First-principles data

With LDA, we obtain for a CuInP2S6-type monolayer of CuBiP2Se6 in its polar form (the polar form is taken with its dipole pointing up, in an applied vertical field D/ε0, positive upward, atoms held fixed) (remark: not checked against measurements) a calculated band-gap energy at -2 V/nm of 1.240 eV, a calculated band-gap energy at -1 V/nm of 1.248 eV, a calculated band-gap energy at -0.4 V/nm of 1.253 eV, a calculated band-gap energy at 0 V/nm of 1.256 eV, a calculated band-gap energy at 0.4 V/nm of 1.259 eV and a calculated band-gap energy at 1 V/nm of 1.264 eV.